Simulation summary

## Cd₃S₂Te (space group No. 186), neutral Cd antisite on the Te site (Cd_Te), calculated in a cell of 48 atoms
MS2 results
remark: doubtful
total spin magnetic moment of the cell: 0.220 μB
highest spin moment of any atom: 0.020 μB

## Ba2PoMnO6 (space group Fm-3m), neutral Mn-on-Po antisite, 40-atom cell
r2SCAN meta-GGA results
remark: not the ground state; doubtful: the moment doesn't fit the electron count, so bands are partly filled on this k-mesh
total spin magnetic moment of the cell: 15.44 μB
highest spin moment of any atom: 3.086 μB

## In₂AlPAs₂ (space group No. 156), neutral In antisite on the As site (In_As) (site 2 of 4), calculated in a cell of 48 atoms
PBE0 results
remark: doubtful
total spin magnetic moment of the cell: 0.500 μB
highest spin moment of any atom: 0.103 μB

## hexagonal Mg₃BN₃, Se atom occupying a B lattice site (Se_B), 12.5% Se substitution
r2SCAN meta-GGA results
total spin magnetic moment of the cell: 1 μB
highest spin moment of any atom: 0.191 μB

## SrBiSe₂F, Ge atom occupying a Bi lattice site (Ge_Bi) in a sheet, 1/4 substitution
r2SCAN meta-GGA results
remark: doubtful
total spin magnetic moment of the cell: 0.125 μB
highest spin moment of any atom: 0.028 μB

## Cu₂CdSnSSe₃ (space group No. 8), Cl atom occupying a Se lattice site (Cl_Se) (site 2 of 2), 1/12 substitution
DFT (PBEsol) results
remark: doubtful: the moment doesn't fit the electron count, so bands are partly filled on this k-mesh
total spin magnetic moment of the cell: 0.879 μB
highest spin moment of any atom: 0.103 μB

## Rh3Co (space group P63/mmc), neutral Rh vacancy, 24-atom cell
HSE06 hybrid DFT results
remark: doubtful: the run may have ended in a false, metastable or unconverged electronic or spin state
total spin magnetic moment of the cell: 24.68 μB

## FeSi₂ (space group No. 64), Be atom occupying a Si lattice site (Be_Si) (site 1 of 2), 3.12% Be substitution
DFT (PBEsol) results
remark: doubtful
total spin magnetic moment of the cell: 0.068 μB

## Tl₂CrFeF₆ (space group No. 139), Zn atom occupying a Tl lattice site (Zn_Tl), 1/6 substitution
optB88-vdW results
total spin magnetic moment of the cell: 22.92 μB
highest spin moment of any atom: 3.619 μB

## columbite-type SnO₂, Au atom occupying a Sn lattice site (Au_Sn), 1/8 substitution
vdW-DF-cx results
total spin magnetic moment of the cell: 0.993 μB
highest spin moment of any atom: 0.364 μB

## AlSeI (space group No. 12), S atom occupying an I lattice site (S_I), 1/12 substitution
rVV10 results
remark: doubtful
total spin magnetic moment of the cell: 0.282 μB
highest spin moment of any atom: 0.050 μB

## Ag₂CuAlSe₄ (space group No. 82), Co atom occupying a Cu lattice site (Co_Cu), 1/4 substitution
HISS results
remark: doubtful
total spin magnetic moment of the cell: 3.855 μB